{"formula": "ordered InP0.5As0.5", "sg": "P-4m2", "xc": "r2SCAN", "θD from elastic constants [K]": 276.2}
{"formula": "Ge11C", "sg": "Cm", "xc": "SevenNet-0 (machine-learned potential)", "θD from elastic constants [K]": 218.2}